ordered W0.5Mo0.5N (space group Imm2); GGA-PBE; density of states within about 0.2 eV of the Fermi energy: 0.534 states/eV per atom; average Fermi velocity: 5.763 10⁵ m/s
Al6P3Sb2As(100) surface (space group C2), slab thickness = 18.4 Å; HSE06@PBE; calculated bandgap energy: 1.36 eV
RuNi2Al3 (space group Cmmm), (100) surface, 4.0 Å film; r²SCAN; work function: 4.75 eV
Ru5Pt (space group P-6m2), neutral v_Ru (site 2 of 3), +1.5% biaxial (0001) strain, 24-atom supercell, Ru-rich conditions; GGA-PBE; E_f: 3.04 eV
Bi2O2Se (space group I4/mmm); LDA; calculated widest DOS gap near the Fermi level EF: 0.272 eV; calculated E_LUMO − E_HOMO: 0.272 eV
MgCdZnO3 (space group Cm), In_Zn, site fraction 1/6; GGA-PBE; calculated widest DOS gap near the Fermi level EF: 0.707 eV; calculated E_LUMO − E_HOMO: 0.000 eV
BiPO4 (space group Cmcm); r²SCAN; enthalpy of formation: -2.14 eV per atom [measured: BiPO4 (monoclinic, P21/c): formation enthalpy = -1173 kJ/mol]
In2O3, slab cut parallel to the (0001) plane, around 10 Å in thickness; revTPSS; calculated bandgap energy: 1.42 eV
MnZn (space group Pm-3m), (110) surface, 4.2 Å film; GGA-PBEsol; magnetic moment: 1.56 Bohr magnetons per atom
ordered Sn0.125Si0.375Ge0.5 (space group Amm2); GFN1-xTB (tight binding); mean atomic volume: 24.1 Å³ per atom
rocksalt ScN(001) surface (space group Fm-3m), slab thickness = 4.5 Å; GGA-PBE; conduction band minimum below the vacuum level: 2.85 eV
ordered W0.5Mo0.5Te2 (space group Pmmn), atomically thin sheet, 2L; HSE06@PBE; conduction band minimum below the vacuum level: 3.41 eV
LuSi2(11-20) surface (space group P6/mmm), slab thickness = 6.1 Å; GGA-PBE; calculated bandgap energy: 0.00 eV
Pd3PtGe4 (space group Pm); GGA-PBEsol; enthalpy of formation: -0.52 eV per atom
HfWN2 (space group P-6m2); PET-OMAD-S (machine-learned potential); bulk modulus: 291 GPa
tetragonal BaPbO3(100) surface (space group I4/mcm), slab thickness = 9.0 Å; GGA-PBEsol; conduction band minimum below the vacuum level: 5.55 eV
Nb2WMo2 (space group R-3m), (0001) surface, 9.2 Å film; GGA-PBE (remark: doubtful: it includes the strain energy of another functional's geometry); surface energy per unit area: 3.25 J m⁻²
TaWN2(11-20) surface (space group P-6m2), slab thickness = 7.3 Å; GGA-PBEsol (remark: doubtful: it includes the strain energy of another functional's geometry); surface energy per unit area: 2.54 J m⁻²
h-TiAl2(010) surface, slab thickness = 18.2 Å; LDA (VWN) (remark: doubtful: it includes the strain energy of another functional's geometry); surface energy per unit area: 1.82 J m⁻²
Ge5Si3 (space group P3m1), neutral Si vacancy (site 3 of 3), 32-atom cell, Ge-rich; GGA-PBEsol; E_f: 2.35 eV
cubic AlN(110) surface (space group F-43m), slab thickness = 7.7 Å; PBE+D3(BJ) (remark: doubtful: it includes the strain energy of another functional's geometry); surface energy per unit area: 2.71 J m⁻²
chalcopyrite CuGaSe2(110) surface, slab thickness = 10.1 Å; optB86b-vdW (remark: doubtful: it includes the strain energy of another functional's geometry); surface energy per unit area: 0.52 J m⁻²
TaSn2GeO8 (space group I-42m); MACE-MPA-0 (machine-learned potential); enthalpy of formation: -2.01 eV per atom
SnPtSe4 (space group P-3m1), neutral Sn_Se (next to 3 Sn), 24-atom supercell, referenced to the pure elements; optB88-vdW (remark: doubtful: it includes the strain energy of another functional's geometry); E_f: 1.16 eV
Cr3Fe2 (space group C2/m); MEAM (force field); bulk modulus: 188 GPa
CoRh2CuAl8 (space group Cmmm); AM05 (remark: doubtful: it includes the strain energy of another functional's geometry); enthalpy of formation: -0.41 eV per atom
YGe2NbO8 (space group I-4), In_Ge (site 1 of 2), site fraction 1/4; GGA-PBEsol; maximum local spin moment: 0.120 μ_B
Ag (space group Fm-3m); rev-vdW-DF2 (remark: doubtful); density of states within about 0.2 eV of the Fermi energy: 0.262 states/eV per atom
TiSi(010) surface (space group Cmmm), slab thickness = 6.3 Å; vdW-DF-cx; density of states within about 0.2 eV of the Fermi energy: 0.752 states/eV per atom
MgSiO3(001) surface (space group C2/m), slab thickness = 11.1 Å; GGA-PBE; ionization potential (IP): 6.07 eV
ScAlSe3 (space group P3m1), Sn substituting for Al, 1 in 7; HSE; calculated widest DOS gap near the Fermi level EF: 1.138 eV; calculated E_LUMO − E_HOMO: 0.735 eV; M_tot per cell: 1 μ_B; maximum local spin moment: 0.179 μ_B
marcasite-type FeSe2(100) surface, slab thickness = 7.1 Å; WC (remark: doubtful); work function: 4.90 eV